First-principles data

Formula; Symmetry; Case; Theory; Theoretical band gap [eV]; measured
PdCu2Al3; P4/mmm, No. 123; -0.8% biaxial strain in the (001) plane; HSE06; 0.00; -
YInPb2O7; Imma, No. 74; on the lattice of YInRu2O7; GW (G0W0 from HSE06); 2.69; -
CaAuSb; P63mc, No. 186; -; LDA; 0.00; -
Cs2RbNbOF5; I4mm; +2% biaxial strain in the (100) plane, other dimensions held; PBEsol; 0.00; -
C9H4IN3S2; P21/c; -; mTASK; 2.11; -
stannite-type copper zinc germanium selenide; -; +3% uniaxial strain along [110]; HISS+SOC; 1.21; unstrained Cu2ZnGeSe4 (tetragonal): band gap = 1.63 eV
C10H8N2; P21/c, No. 14; +3% uniaxial strain along [001]; HSE06+D3; 4.22; -
Sr2CdAl7; P-4m2, No. 115; -; LDA; 0.00; -
PbSn2ZnS4; P4mm, No. 99; -; PBEsol; 0.00; -
Hg2Zn3Se3Te2; R3m, No. 160; -; PBEsol; 0.00; -
AuNCO; R-3, No. 148; on the lattice of AgNCO; HSE06+D3(BJ); 2.78; -
tetradymite-type Bi2Te2Se; R-3m; +1.5% uniaxial strain along [1-100], other dimensions held; HSE06+D3; 0.62; unstrained Bi2Te2Se (R-3m): band gap = 0.3 eV
87R-SiC; R3m; +2.4% biaxial strain in the (11-20) plane, other dimensions held; r²SCAN; 2.16; unstrained SiC (4H, P63mc): band gap = 3.2 eV (indirect)
Ta4Mo3W; P4/mmm, No. 123; -; PBEsol+DMFT; 0.00; -
GaScO3; R3m; on the lattice of GaAlO3; HSE06; 4.66; -
Sn3Mg2Se2Te3; Immm; +1.5% biaxial strain in the (001) plane, other dimensions held; OFR2; 0.50; -
RhCu4Al5; C2/m, No. 12; +4.5% biaxial strain in the (010) plane, other dimensions held; HISS; 0.00; -
C13H10N4Te5; C2; +1.5% biaxial strain in the (010) plane; SCAN+rVV10; 1.43; -
Ca3CuN2O; P4/mmm; +3% uniaxial strain along [001]; LDA; 0.00; -
Al3P2As; P3m1, No. 156; -; optB88-vdW; 1.53; -
SrPbW2Se8; I-4, No. 82; -; GW (G0W0 from r2SCAN); 1.36; -
Ti5Nb4Al; P4/mmm; on the lattice of Ti5W4Al; HSE12; 0.00; -
Li3MoO3H3; R3, No. 146; -; DD-RSH-CAM; 5.32; -
C8H12P4; P-1; at 1.5 GPa; HSE06+D3(BJ); 2.80; -